Calculated properties

At the HSE06 ΔSCF level, a Si atom (bonded to 2 O at 1.62 Å, 1 N at 1.70 Å and 1 Si at 2.39 Å; bonded to the added N; 0.9 Å into the Si from the interface) at a regular Si-Si bond with added NH (charge 0; 1.4 Å into the Si from the interface) in a stack of Si(001) with an overlayer of SiO₂ (model 2) (remark: atoms' shifts narrowly missed their lab check; one small model of the interface; the frozen core made Si's shifts 12% too large in test molecules) shows a silicon 2p core-electron binding energy relative to its average inside the Si with the defect absent of 2.06 eV.